{"compound": "L12 MnPt₃(1 1 1) surface", "system": "8.9 Å thick film", "method": "PET-OMat-S (machine-learned potential)", "surface energy per unit area [J m⁻²]": 1.57}